- Ba2Nb5O9 (space group P4/mmm, tetragonal): r2SCAN meta-GGA resistivity times mean free path along worst axis 178 ×10⁻¹⁶ Ω m²